{"compound": "hydroxylated (-111) face of monoclinic-phase HfO2 with singly coordinated OH at 2.3 nm⁻² and bridging OH at 2.3 nm⁻²", "system": "band of the O-H stretch of hydrogen-bonded OH bonded to two Hf (the lower in wavenumber of 2 such; one mode per cell) at the reacting site after the step O-H* + HfI4 → O-HfI3* + HI, simulation cell of 1.3 nm²", "method": "r²SCAN+rVV10", "remark": "such values missed their lab check in r2SCAN+rVV10; the product may have lower forms", "harmonic wavenumber [cm⁻¹]": 2973, "harmonic wavenumber after deuteration (H → D) [cm⁻¹]": 2170}